Calculations on AsCsZn (space group P4/nmm, no. 129) with DFT-PBEsol yield a lowest optical phonon at the zone centre (negative if imaginary) of 49.40 cm⁻¹.

With hybrid DFT (HSE06), we obtain for MgIrZn2 (space group P4/mmm) a lowest optical phonon at the zone centre (negative if imaginary) of 121.7 cm⁻¹.

Calculations on Cs2F6MnV (space group Fm-3m, no. 225) with DFT-PBEsol yield a lowest optical phonon at the zone centre (negative if imaginary) of 82.54 cm⁻¹.

With hybrid DFT (HSE06), we obtain for FeMn2Ni (space group Pmm2, no. 25) (at p = 4 GPa) a lowest optical phonon at the zone centre (negative if imaginary) of 149.9 cm⁻¹.

Calculations on MgS2Te2Zn3 (space group R3m, no. 160) with DFT-PBEsol yield a lowest optical phonon at the zone centre (negative if imaginary) of 26.99 cm⁻¹.

Calculations on Hg5Se2Te3 (space group R3m) (+1.5% uniaxial strain along [1-100], other dimensions held) with DFT (r2SCAN) yield a lowest optical phonon at the zone centre (negative if imaginary) of 15.72 cm⁻¹.

Calculations on V6InSb (space group Pm-3) with PET-OMat-S (machine-learned potential) yield a lowest optical phonon at the zone centre (negative if imaginary) of 83.70 cm⁻¹.

With rVV10, we obtain for SrO4Br2 (space group Ccce) a lowest optical phonon at the zone centre (negative if imaginary) of 69.87 cm⁻¹.

With PET-OMAD-S (machine-learned potential), we obtain for Ga2AlN2P (space group P3m1) a lowest optical phonon at the zone centre (negative if imaginary) of 94.15 cm⁻¹.

With DFT (r2SCAN), we obtain for InSnZn (space group P4/nmm, no. 129) (in the ZnInGa lattice) a lowest optical phonon at the zone centre (negative if imaginary) of -55.14 cm⁻¹.

Calculations on Au3VTe4 (space group P-43m) with HISS yield a lowest optical phonon at the zone centre (negative if imaginary) of 34.52 cm⁻¹.

Calculations on AlRh2Ta (space group P4/mmm, no. 123) with DFT-PBEsol yield a lowest optical phonon at the zone centre (negative if imaginary) of 133.7 cm⁻¹.

With PET-OMAD-S (machine-learned potential), we obtain for C2N2VZr3 (space group P-6m2, no. 187) a lowest optical phonon at the zone centre (negative if imaginary) of 127.7 cm⁻¹.

Calculations on AgInTe2 (space group I-42m) (+1% biaxial strain in the (110) plane) with GAM yield a lowest optical phonon at the zone centre (negative if imaginary) of 35.30 cm⁻¹.

With Hartree-Fock, we obtain for KLiO (space group Cmce, no. 64) a lowest optical phonon at the zone centre (negative if imaginary) of 30.92 cm⁻¹.

With DFT-PBEsol, we obtain for Al2CO (space group R-3m) (+1% biaxial strain in the (11-20) plane) a lowest optical phonon at the zone centre (negative if imaginary) of 143.6 cm⁻¹.

With PET-OMAD-S+D3(BJ) (machine-learned potential), we obtain for H3BOF4 (space group P-1) (at 4.5 GPa) a lowest optical phonon at the zone centre (negative if imaginary) of 97.08 cm⁻¹.

Calculations on CIN (space group R3m, no. 160) (at p = 1 GPa) with DFT (LDA) yield a lowest optical phonon at the zone centre (negative if imaginary) of 171.0 cm⁻¹.

Calculations on In3AsS3 (space group Cm) (+3% uniaxial strain along [001]) with DFT (r2SCAN) yield a lowest optical phonon at the zone centre (negative if imaginary) of 34.10 cm⁻¹.

With DFT-PBEsol, we obtain for Pd8Te (space group I4/mmm, no. 139) (uniaxial [001] strain of +2%, laterally clamped) a lowest optical phonon at the zone centre (negative if imaginary) of 66.46 cm⁻¹.

Calculations on Au2CuPt (space group Cmmm, no. 65) with DFT-PBEsol yield a lowest optical phonon at the zone centre (negative if imaginary) of 40.54 cm⁻¹, an electron-phonon coupling constant λ of 0.133 and an electrons' mean free path at 300 K of 32.03 nm.

With DFT-PBEsol, we obtain for Ge3La4Sn (space group Cm, no. 8) (-3% biaxial strain in (010), no Poisson relaxation) a lowest optical phonon at the zone centre (negative if imaginary) of 64.73 cm⁻¹.

Calculations on Ga2Ir2Sc (space group I4/mmm, no. 139) (in the LaIr2Ga2 lattice) with hybrid DFT (HSE06) yield a lowest optical phonon at the zone centre (negative if imaginary) of -77.32 cm⁻¹.

Calculations on SSeZr (space group P2_1/m, no. 11) (+1.5% biaxial strain in (100), no Poisson relaxation) with rVV10 yield a lowest optical phonon at the zone centre (negative if imaginary) of 58.86 cm⁻¹.